Calculated properties

[r2SCAN+rVV10] Ti4C3S [P63/mmc, no. 194]: calculated electronic band gap = 0.00 eV
[r2SCAN+rVV10, at 0 K, by one route] La3GaO6 [Cmc21, no. 36]: Ps = 30.5 μC cm⁻²
[r2SCAN+rVV10] RbScF4 [Cmcm, no. 63]: magnetization M = 0.00 μB/atom
[phonons at Γ and the response to a field (r2SCAN)] Ga4GeSb2Te [I-42m]: static dielectric constant used in AMSET = 16.8, effective polar phonon energy = 23 meV
[r2SCAN meta-GGA] Mn2AlCr3Se8 [R-3m, no. 166], (02-21) facet: γ_surf = 0.74 J/m2
[r2SCAN meta-GGA] PuPd8 [I4/mmm]: formation energy from the elements = -0.38 eV/atom
[r2SCAN meta-GGA] MnSn(BO3)2 [R-3], (01-12) surface: γ_surf = 0.96 J/m2
[r2SCAN, at 300 K with vibrations] Ag2BeGeO4 [I-4, no. 82]: V(300 K) from r2SCAN with phonon contributions = 11.92 Å3/atom
[HSE06 hybrid DFT] SrIn2O4 [Pnma]: magnetization M = 0.00 μB/atom
[r2SCAN+DMFT at 600 K with a fixed double counting, paramagnetic, with an assumed rate for phonons] MnFeGe [P-3m1, no. 164]: paramagnetic-state electrical resistivity at 600 K from dynamical mean-field theory = 174 μΩ-cm, paramagnetic-state thermoelectric power at 600 K from dynamical mean-field theory = -8 uV/K
[r2SCAN meta-GGA] CuZn3InS5 [C2221, no. 20], (150) facet: γ_surf = 0.57 J/m2
[r2SCAN meta-GGA] hexagonal AgNiO2 [P63/mmc, no. 194]: formation energy from the elements = -0.81 eV/atom